First-principles data

* inward diffusion of O at the Mo/Si-terminated tetragonal MoSi2(110) surface, the most weakly bound atom of an adsorbed layer of 5.6 O atoms/nm² (3 per cell), with the others left on the surface, from its most stable site on the surface to that up to 2.15 Å deep: rev-vdW-DF2 (remark: not checked against measurements; the saddle leads to a state with another adatom moved) ZPE-uncorrected overall barrier 1.95 eV, change in the energy barrier on including zero-point energy -0.03 eV, prefactor of the rate constant at 300 °C 8.5e+12 s⁻¹